{"compound": "monoclinic HfO2", "space_group": "P21/c", "method": "r2SCAN+rVV10", "magnetic moment per atom [Bohr magnetons per atom]": 0.00}
{"compound": "PbZnF6", "space_group": "R-3", "method": "DFT-HSE06", "computed E_gap [eV]": 4.13}
{"compound": "CaAuP", "space_group": "P63/mmc", "method": "DFT-r2SCAN", "crystallographic density Dx [g/cc]": 7.11, "DOS at EF [per eV per atom]": 0.04}
{"compound": "Nb3SnH", "space_group": "Ama2", "method": "PBEsol, quasi-harmonic to first order", "average αL (PBEsol, 300–1000 K) [ppm/°C]": 7.7, "orientationally averaged linear TEC α at room temperature (GGA-PBEsol) [ppm/°C]": 6.9, "average Grüneisen parameter at room temperature (PBEsol)": 1.68}
{"compound": "SbS3F5", "space_group": "P1", "method": "DFT-HSE06", "computed E_gap [eV]": 0.89}
{"compound": "Hg3Ta2O2F8", "space_group": "C2/m", "method": "r2SCAN+rVV10", "formation energy [eV atom⁻¹]": -2.63}
{"compound": "RbSbB6O12", "space_group": "R-3c", "method": "r2SCAN+rVV10", "computed lowest direct bandgap [eV]": 5.56}
{"compound": "Li2PdTe", "space_group": "P63/mmc", "method": "r2SCAN+rVV10", "magnetic moment per atom [Bohr magnetons per atom]": 0.00}